An In atom (bonded to 6 O; 3.23 Å from the defect) at an O vacancy holding one H (charge -1; as H on metal; the missing O was bonded to 3 In and 1 Zn; nearest metals In at 1.7 Å, In at 2.0 Å, In at 2.3 Å, In at 3.5 Å and In at 3.9 Å) in In-Ga-Zn oxide (amorphous, 10:1:1 metal atomic ratio) was studied in LAK on r²SCAN geometries (remark: such values missed their lab check, which had only other elements; a learned potential made the glass; it may ionize in a larger cell; metals trap two of the electrons, and in HSE06 such forms are almost never as stable as charge +1), where its QCC C_Q for In-115 equals -179 MHz. C14 WBe2 (P6_3/mmc, hexagonal) (crystal structure from r2SCAN) was studied in LAK, where its Sharvin conductance per unit area through the (0001) plane equals 0.461 ×10¹⁵ S/m², its Sharvin conductance per unit area through the (10-10) plane equals 0.331 ×10¹⁵ S/m², its Sharvin conductance per unit area through the (11-20) plane equals 0.336 ×10¹⁵ S/m² and its Sharvin conductance per unit area through the (10-11) plane equals 0.363 ×10¹⁵ S/m². A Zn atom (bonded to 4 O; 2.61 Å from the defect) at interstitial H (charge +1; as a hydroxyl; nearest metals Zn at 2.4 Å, In at 2.5 Å, Zn at 2.6 Å, In at 2.6 Å and In at 2.7 Å) in amorphous InZnO_x (In/Zn = 1/1) was studied in LAK on r²SCAN geometries (remark: such values missed their lab check; a learned potential made the glass), where its QCC C_Q for Zn-67 equals -10.2 MHz. An O atom (bonded to 2 In and 1 Ga; 3.21 Å from the defect) at an O vacancy (charge 0; the missing O was bonded to 2 In, 1 Ga and 1 Zn; nearest metals In at 1.4 Å, Ga at 1.7 Å, Zn at 2.5 Å, In at 2.5 Å and In at 3.7 Å) in In-Ga-Zn oxide (amorphous, 3:1:1 metal atomic ratio) was studied in DFT (r2SCAN) (remark: not checked against measurements; a learned potential made the glass; with the core hole its sign may differ), where its O 1s binding energy shift in the initial-state approximation, relative to the O mean in the pristine film equals -0.02 eV and its change in the atom's initial-state O 1s binding energy on introducing the defect equals -0.29 eV. An O atom (neighbours In at 2.14 Å (which has 6 O), In at 2.16 Å (4 O), In at 2.21 Å (5 O); 2.85 Å from the defect) at an O vacancy (charge +1; the missing O was bonded to 2 In and 1 Ga; nearest metals In at 2.1 Å, In at 2.3 Å, Ga at 3.3 Å, In at 3.4 Å and In at 3.6 Å) in amorphous InGaO_x (In/Ga = 1/1) was studied in HSE06 on r²SCAN geometries (remark: a learned potential made the glass; it may ionize in a larger cell; this form is never the stable one in HSE06), where its s-projected atomic spin population (PAW sphere) equals 0.008 electrons and its p-projected spin density integrated over the atomic PAW sphere equals 0.048 electrons. Within r²SCAN+rVV10, a top Zr atom (originally bonded to already come out onto the surface, 6.4 Å from its site, and has 6 F) carrying 2 CH3 (the surface has 2 F fewer) on ZrO2(-111) (monoclinic, fluorinated surface, 18.0 F/nm²) (rebuilt surface structure, A_cell = 1.33 nm²) (remark: includes a rearrangement of the surface; the surface has many rebuilt forms, and lower ones may exist; the surface is metastable, as it has a lower form) is found to have a Bader net atomic charge (NAC) of Zr of 2.48 e, a Σq_Bader over the ligands of -0.90 e, a displacement of the Zr atom away from the surface of -1.29 Å, a smallest bond length linking the zirconium atom to the surface of 2.09 Å and a residual coordination number of the Zr atom to the surface of 4. A Hf dopant on an In site in ZnInGaO4 (R3m, rhombohedral) was studied in DFT (r2SCAN), where its Bader charge of the Hf atom in charge state +1 equals 2.75 e. Tricarbonyl(trimethylenemethane)ruthenium adsorbed on a full inhibitor layer of trimethoxy(phenyl)silane (bound by SiPh(OMe)3 + H* → SiC8H11O2* + CH4O; 2.1 per nm²), less one molecule per cell, on amorphous SiO2 with 4.1×10¹⁴ OH/cm² (surface cell area 1.45 nm², p = 10 Pa) was studied in transition-state theory on ωB97M-V//r²SCAN+rVV10 (remark: not checked against measurements; one patch of a glass that a learned potential made; the reference layer relaxed to a lower form; the slab has a lower form; with estimated vibrations), where its log₁₀ of the equilibrium fractional surface coverage of the undissociated molecule at 250 °C, reactions excluded equals -6.5. TMA/TiN(100) (clean surface) (undissociated, 0.86 molecules/nm²) was studied in r²SCAN+rVV10, where its sum of the net atomic Bader charges over the adsorbate equals 0.03 e and its work function change upon adsorption equals 0.30 eV. the gas-phase reaction In(OMe)3 → InH(OMe)2 + HCHO was studied in ωB97M-V//PBE0-D3(BJ) (remark: not checked against measurements), where its reaction enthalpy change, ΔH_rxn (298 K) equals 83.0 kJ/mol, its free energy change ΔG for the reaction at 298 K, 1 bar equals 36 kJ/mol, its free energy change ΔG for the reaction at 500 K, 1 bar equals 1 kJ/mol and its free energy change ΔG for the reaction at 700 K, 1 bar equals -34 kJ/mol. The reaction C6H5S* + H* → PhSH at a full inhibitor layer of benzenethiol (bound by PhSH + OH* → C6H5S* + H2O; 2.7 per nm²) on amorphous Al2O3 with 7.2×10¹⁴ OH/cm² (supercell area of 1.11 nm²) was studied in HSE06-D3(BJ)//r²SCAN+rVV10 (remark: r2SCAN+rVV10 missed its lab check on layers' densities and losses; one patch of a glass that a learned potential made; the reference surface relaxed to a lower form; the slab has a lower form), where its ΔE‡ equals 0.39 eV and its reaction energy excluding product desorption equals -0.03 eV. Within transition-state theory with Eckart tunneling on r²SCAN-D4//ωB97X-D3(BJ), the gas-phase reaction Ru(C2H5)Cp(CO) + SiF(OH)(OSiH3)2 → RuH(OSiF(OSiH3)2)(C2H5)Cp(CO) (second reactant: a molecular model of a silanol beside a fluoride; surface modeled: silica) (remark: not checked against measurements) is found to have a log10(k∞/cm³ molecule⁻¹ s⁻¹) at 100 °C of -23.1, a log10(k∞/cm³ molecule⁻¹ s⁻¹) at 200 °C of -21.9, a log10(k∞/cm³ molecule⁻¹ s⁻¹) at 300 °C of -21.1 and a log10(k∞/cm³ molecule⁻¹ s⁻¹) at 400 °C of -20.5. Within HISS, a Ge dangling bond (backed by two Si and one Ge) near the interface of SiO2 on relaxed Si0.75Ge0.25(001) (0.9 Å into the Si0.75Ge0.25 from interface 1, total charge +1, reaction: Ge-H + H on an anion → bare Ge + H2) (remark: one path at one site in one model; the reactants have a lower arrangement; the same calculation in HSE06 missed its lab check) is found to have an initial state energy (EIS) with respect to the isolated neutral DB, gaseous H2 and a hole at the Si0.75Ge0.25 valence band edge of 0.09 eV. the CNH2* → NH2* + C* step on the tetragonal WSi2(112) surface with Si termination was studied in optB88-vdW//rev-vdW-DF2 (remark: not checked against measurements; the surface itself rearranges), where its ΔEr (each adsorbed species calculated separately) equals -0.58 eV. Within RPBE//PBE0-D3(BJ), the gas-phase reaction BHCl2 → BCl + HCl (remark: not checked against measurements) is found to have a molar enthalpy of reaction at 298 K of 332.6 kJ/mol. the H-transfer step from adsorbed Ru(OH)F4 to the Ru(0001) surface, Ru(OH)F4* → RuOF4* + H* was studied in RPBE//rev-vdW-DF2, where its energy barrier for the surface reaction from the adsorbed initial state equals 0.98 eV. an unsupported 8-cation-layer HfO2 (100) slab cleaved from the tetragonal P42/nmc phase (orientation given for a 3.6 × 3.6 × 5.2 Å bulk cell, each surface carrying 4 adsorbed H2O per 37 Å²) was studied in one-shot HSE06 on r²SCAN+rVV10 orbitals and geometries (remark: this method missed its lab check; it may have no barrier to the lower form; some molecules are loosely bound and turn easily; sensitive to the arrangement of H; only metastable; the k-mesh can miss a band edge), where its depth of the bulk valence band maximum below the higher of the two surface vacuum levels equals 8.06 eV and its bulk-based ionization potential (IP) of the surface with lower E_vac equals 7.48 eV. A N dopant on an O site paired with the H interstitial in monoclinic ZrO2 (charge +2, at a 3-fold site of O, C1 symmetry, local vibrational mode: the highest of 3, mainly a stretch of N-H) was studied in DFT (r2SCAN), where its anharmonic fundamental wavenumber without mode coupling equals 3239 1/cm, its anharmonic first-overtone frequency equals 6322 1/cm, its anharmonic fundamental frequency with H replaced by D equals 2397 1/cm, its anharmonicity-corrected H/D isotopic wavenumber ratio equals 1.351 and its relative frequency shift due to anharmonicity Δν_anh/ν_harm equals -4.5 %. polar orthorhombic (Pca21) ZrO2 with Ga on 6.25% of the cation sites and compensating vacancies on 1.56% of the O sites ((001) film at -3% biaxial strain, one quasi-random Zr30Ga2O63 cell) was studied in r²SCAN+rVV10, where its mass density equals 6.228 g/cc and its effective polar-mode frequency equals 302 1/cm. gaseous MoCp(OMe)2⁺ (singlet, cation of: (cyclopentadienyl)dimethoxomolybdenum) was studied in ωB97X-D3(BJ), where its zero-point energy equals 4.656 eV. Within DFT (LDA), Li/In co-doped rocksalt ZnO with 8.33% Li and 8.33% In on the cation sites (fully relaxed, single Zn40Li4In4O48 SQS) (remark: the same calculation in r2SCAN+rVV10 missed its lab check) is found to have a ΔE relative to wurtzite of 120.4 meV per formula unit. Within HSE06 on r²SCAN geometries, an O atom (bonded to 4 Zn; 3.21 Å from the defect) at an O vacancy (charge 0; the missing O was bonded to 1 In and 3 Zn; nearest metals Zn at 1.6 Å, Zn at 1.7 Å, In at 2.2 Å, Zn at 2.6 Å and Zn at 3.1 Å) in amorphous In-Zn oxide (In:Zn = 1:5) (remark: such values missed their lab check; a learned potential made the glass) is found to have a ¹⁷O quadrupolar coupling constant C_Q of -2.06 MHz. Within r²SCAN+rVV10//rev-vdW-DF2, the H-transfer step from adsorbed CH3CHOH to the Mo(110) surface, CH3CHOH* → CH2CHOH* + H* (remark: the same calculation in rev-vdW-DF2 missed its lab check) is found to have an energy barrier for the surface reaction from the adsorbed initial state of 0.37 eV. A Cl atom (in Cl3Hf; bonded to Hf; one of 3 alike) of the adsorbed product of the step HfCl4 → HfCl3* + Cl* on bare GaAs(110) (coverage 0.74 per nm²) was studied in r²SCAN on r²SCAN+rVV10 geometries (remark: the product may have lower forms), where its Bader atomic charge q(Cl) in the electronic ground state equals -0.60 e, its Cl Bader charge (core-hole state, incl. hole charge) equals 0.05 e, its Bader electrons gained by the adsorbate upon core-hole creation (overestimates the charge transfer) equals 0.29 and its range of initial-state Cl 2p3/2 core-level shifts among like atoms (max − min) equals 0.36 eV.